Computed values

rhombohedral RbAuCl2 [R-3m, #166]
functional: r2SCAN+rVV10
average net Bader charge per Rb atom: 0.88 e
average net Bader charge per Au atom: 0.28 e
average net Bader charge per Cl atom: -0.58 e

monoclinic Na4BeCl6 [Cc, #9]
functional: r2SCAN+rVV10
energy above the hull (EAH): 60 meV per atom
E_coh: 3.46 eV per atom
mass per unit volume: 1.93 g/cm³

rhombohedral Mg4IrPd2 [R-3m, #166]
functional: DFT (r2SCAN)
density of states at the Fermi level with spin-orbit coupling: 0.31 per eV per atom

monoclinic La8ZnGa2 [C2/m, #12]
functional: DFT (r2SCAN)
resistivity × MFP, worst axis: 35.7 ×10⁻¹⁶ Ω m²

cubic Cu3MgNi4O12 [Im-3, #204]
functional: r2SCAN+U
E_f: -0.9 eV per atom

orthorhombic MgTeO4 [Pbcn, #60]
functional: DFT (r2SCAN)
calculated E_gap: 2.8 eV

orthorhombic Rh2IrGa4 [Cmmm, #65]
functional: DFT (r2SCAN)
average interband ε₂ between 800 and 2500 nm: 24

La3SnSi [Cmmm]
functional: DFT (r2SCAN)
elastic constant C11: 107 GPa
elastic constant C12: 41.8 GPa
elastic constant C13: 27.8 GPa
elastic constant C22: 76.4 GPa
elastic constant C23: 35.1 GPa
elastic constant C33: 87.8 GPa

ScAuZn3 [Imm2]
functional: DFT (r2SCAN)
resistivity × MFP, worst axis: 15.2 ×10⁻¹⁶ Ω m²

monoclinic Ce2FeO2S2 [C2/m, #12]
functional: DFT (r2SCAN)
average net Bader charge per Ce atom: 1.99 e
average net Bader charge per Fe atom: 1.26 e
average net Bader charge per O atom: -1.32 e
average net Bader charge per S atom: -1.30 e

monoclinic SrAg3Au9 [C2/m, #12]
functional: DFT (r2SCAN)
atomic volume: 19 Å³/atom

orthorhombic Sr2ZnSbAs [Cmc21, #36]
functional: r2SCAN+rVV10
atomic volume: 30 Å³/atom

La2In3Bi3 [Pmmm]
functional: r2SCAN+rVV10
atomic volume: 29 Å³/atom

orthorhombic YHfPt [Pnma, #62]
functional: DFT (r2SCAN)
plasma frequency: 2.44 eV
root-mean-square Fermi velocity: 2.77 ×10⁵ m/s
product of electrical resistivity ρ and carrier mean free path λ: 25.9 ×10⁻¹⁶ Ω m²
minimum plasma frequency: 2.33 eV
largest intraband plasma frequency: 2.54 eV
resistivity–mean free path product along the best axis: 23.6 ×10⁻¹⁶ Ω m²

Sr5Ag5Zn2 [C2/m]
functional: DFT (r2SCAN)
density of states at the Fermi level: 0.55 per eV per atom

tetragonal PtAsBr [P42/mmc, #131]
functional: r2SCAN+rVV10
lightness (L*): 74
a*: 0.00
CIELAB b*: 1
C* value in CIELAB color space: 1

tetragonal ScMg5Ag4 [P4/mmm, #123]
functional: DFT (r2SCAN)
plasma frequency: 6.08 eV
root-mean-square Fermi velocity: 7.70 ×10⁵ m/s
product of electrical resistivity ρ and carrier mean free path λ: 11.1 ×10⁻¹⁶ Ω m²
minimum plasma frequency: 5.88 eV
largest intraband plasma frequency: 6.18 eV
resistivity–mean free path product along the best axis: 10.4 ×10⁻¹⁶ Ω m²

tetragonal ScNiPt2 [P4/mmm, #123]
functional: DFT (r2SCAN)
optical reflectivity R at 450 nm: 62 %
optical reflectivity R at 550 nm: 59 %
optical reflectivity R at 633 nm: 58 %
optical reflectivity R at 650 nm: 58 %

orthorhombic Sr2AlSn2 [Ibam, #72]
functional: DFT (r2SCAN)
average net Bader charge per Sr atom: 1.36 e
average net Bader charge per Al atom: 0.90 e
average net Bader charge per Sn atom: -1.81 e

orthorhombic BaMg2Cu [Cmcm, #63]
functional: DFT (r2SCAN)
lightness (L*): 83
a*: -4
CIELAB b*: -4
C* value in CIELAB color space: 6

rhombohedral Zr2(PO4)3 [R-3c, #167]
functional: DFT (r2SCAN)
calculated Eg (insulating spin channel): 5.45 eV

tetragonal LaIn(AsO4)2 [I-4, #82]
functional: DFT (r2SCAN)
n(O 2p) per atom summed over filled states: 4.9
occupied O 2p band center relative to the valence band maximum: -2.23 eV

tetragonal Ag2MgTiSe4 [I-4, #82]
functional: r2SCAN+rVV10
mh* (ab plane): 1.1 m₀
c-axis hole effective mass: 1.4 m₀

orthorhombic La3CrC3 [Cmcm, #63]
functional: DFT (r2SCAN)
nearest-neighbour bond length d(Cr–C): 1.82 Å
nearest-neighbour bond length d(La–C): 2.59 Å